Q: What does LDA give for Pca21-phase ZrO2 doped with 6.25% Y and 3.12% Ge (cation-site basis) and containing 1.56% compensating O vacancies (O-site basis) (at zero stress, single quasirandom Zr29Y2GeO63 supercell without domain walls, tensor axes: 1 long axis, 3 along P (P = 0 in fluorite)) (remark: not checked against measurements; functionals disagree widely)?
A: The piezoelectric tensor element e33 is -1.63 C m⁻².

Q: What does r2SCAN+rVV10 give for Hf0.5Zr0.5O2 (polar orthorhombic Pca2₁) doped with La on 6.25% of the cation sublattice and charge-balanced by vacancies on 1.56% of O sites ((001) thin film under 0% epitaxial strain, equal biaxial, one Hf15Zr15La2O63 SQS supercell, single-domain, Cartesian 1 along the longest lattice vector of the polar cell, 3 along +P with fluorite as the zero of polarization) (remark: not checked against measurements)?
A: The piezoelectric tensor element e33 is -1.53 C m⁻², the piezoelectric tensor element e31 is -1.59 C m⁻², the piezoelectric tensor element e32 is -1.72 C m⁻², the piezoelectric tensor element e15 is -0.30 C m⁻² and the piezoelectric tensor element e24 is 0.62 C m⁻².

Task: estimate the r2SCAN+rVV10 result for wurtzite-type ZnO with cadmium substituted on 25% of the cation sites ((0001) film, +2% biaxial strain, one Zn36Cd12O48 SQS, single-domain) (remark: not checked against measurements).
Answer: piezoelectric tensor element e33 1.80 C m⁻², piezoelectric tensor element e31 -0.54 C m⁻², piezoelectric tensor element e15 -0.45 C m⁻² and e31,f -1.85 C m⁻²

Q: What does LDA give for Zn/Ti co-substituted wurtzite AlN with cation-site fractions of 16.7% Zn and 16.7% Ti ((0001) film, +2% biaxial strain, one Al32Zn8Ti8N48 SQS, single-domain) (remark: not checked against measurements)?
A: The piezoelectric tensor element e33 is 2.54 C m⁻², the piezoelectric tensor element e31 is -0.50 C m⁻², the piezoelectric tensor element e15 is -0.16 C m⁻² and the e31,f is -1.93 C m⁻².

Q: What does LDA give for Hf0.5Zr0.5O2 (polar orthorhombic Pca2₁) doped with Ba on 9.38% of the cation sublattice and charge-balanced by vacancies on 4.69% of O sites (at zero stress, single quasirandom Zr15Hf14Ba3O61 supercell without domain walls, tensor axes: 1 long axis, 3 along P (P = 0 in fluorite)) (remark: not checked against measurements; a more distorted form of the stress-free polar phase is lower)?
A: The piezoelectric tensor element e33 is -2.55 C m⁻², the piezoelectric tensor element e31 is 0.54 C m⁻², the piezoelectric tensor element e32 is -3.13 C m⁻², the piezoelectric tensor element e15 is 0.04 C m⁻² and the piezoelectric tensor element e24 is 0.49 C m⁻².

Q: What does PBEsol give for ZrO2 (polar orthorhombic Pca2₁) doped with Ba on 9.38% of the cation sublattice and charge-balanced by vacancies on 4.69% of O sites (at zero stress, single quasirandom Zr29Ba3O61 supercell without domain walls, tensor axes: 1 long axis, 3 along P (P = 0 in fluorite)) (remark: not checked against measurements; the polar phase is strongly distorted)?
A: The piezoelectric tensor element e33 is -0.96 C m⁻², the piezoelectric tensor element e31 is -0.02 C m⁻², the piezoelectric tensor element e32 is -1.07 C m⁻², the piezoelectric tensor element e15 is 0.27 C m⁻² and the piezoelectric tensor element e24 is 0.45 C m⁻².

Task: estimate the r2SCAN+rVV10 result for HfO2 (polar orthorhombic Pca2₁) doped with Ca on 3.12% of the cation sublattice and charge-balanced by vacancies on 1.56% of O sites ((001) thin film under -1% epitaxial strain, equal biaxial, one Hf31CaO63 SQS supercell, single-domain, Cartesian 1 along the longest lattice vector of the polar cell, 3 along +P with fluorite as the zero of polarization) (remark: not checked against measurements).
Answer: piezoelectric tensor element e33 -1.03 C m⁻², piezoelectric tensor element e31 -0.97 C m⁻², piezoelectric tensor element e32 -1.43 C m⁻², piezoelectric tensor element e15 -0.09 C m⁻² and piezoelectric tensor element e24 0.65 C m⁻²

Q: What does r2SCAN+rVV10 give for polar orthorhombic (Pca21) HfO2 with La on 6.25% of the cation sites, Si on 3.12% of the cation sites and compensating vacancies on 1.56% of the O sites (stress-free, one quasi-random Hf29La2SiO63 cell, single domain, axis 1 the long one and 3 along the polarization as counted from fluorite) (remark: not checked against measurements; a more distorted form of the stress-free polar phase is lower)?
A: The piezoelectric tensor element e33 is -1.22 C m⁻², the piezoelectric tensor element e31 is -1.29 C m⁻², the piezoelectric tensor element e32 is -1.19 C m⁻², the piezoelectric tensor element e15 is -0.12 C m⁻² and the piezoelectric tensor element e24 is 0.68 C m⁻².

Task: estimate the r2SCAN result for Hf0.5Zr0.5O2 (polar orthorhombic, No. 29) doped with Sc and P on 3.12% and 3.12% of the cation sites respectively (at zero stress, single quasirandom Hf15Zr15ScPO64 supercell without domain walls, tensor axes: 1 long axis, 3 along P (P = 0 in fluorite)) (remark: not checked against measurements).
Answer: piezoelectric tensor element e33 -1.27 C m⁻², piezoelectric tensor element e31 -2.03 C m⁻², piezoelectric tensor element e32 -1.67 C m⁻², piezoelectric tensor element e15 -0.27 C m⁻² and piezoelectric tensor element e24 0.63 C m⁻²

Task: estimate the LDA result for wurtzite Al0.67Sc0.33N with Mg on 4.17% of the cation sites and Hf on 4.17% of the cation sites (stress-free, one quasi-random Al28Sc16Hf2Mg2N48 cell, single domain) (remark: not checked against measurements).
Answer: piezoelectric tensor element e33 3.20 C m⁻², piezoelectric tensor element e31 -0.85 C m⁻², piezoelectric tensor element e15 -0.24 C m⁻² and e31,f -3.78 C m⁻²

Task: estimate the r2SCAN+rVV10 result for O-deficient orthorhombic Pca2_1 HfO2 with uncompensated vacancies on 1.56% of the O sites ((111) film, ε_biaxial = -2%, Hf32O63 per cell, monodomain, long axis ∥ x_1, P (vs. fluorite) along +x_3) (remark: not checked against measurements).
Answer: piezoelectric tensor element e33 -1.89 C m⁻², piezoelectric tensor element e31 -1.16 C m⁻², piezoelectric tensor element e32 -1.52 C m⁻², piezoelectric tensor element e15 -0.11 C m⁻² and piezoelectric tensor element e24 0.69 C m⁻²

Q: What does r2SCAN+rVV10 give for polar orthorhombic (Pca21) HfO2 with Pb on 3.12% of the cation sites and compensating vacancies on 1.56% of the O sites (stress-free, one quasi-random Hf31PbO63 cell, single domain, axis 1 the long one and 3 along the polarization as counted from fluorite) (remark: not checked against measurements)?
A: The piezoelectric tensor element e33 is -1.33 C m⁻², the piezoelectric tensor element e31 is -1.59 C m⁻², the piezoelectric tensor element e32 is -1.56 C m⁻², the piezoelectric tensor element e15 is -0.23 C m⁻² and the piezoelectric tensor element e24 is 0.61 C m⁻².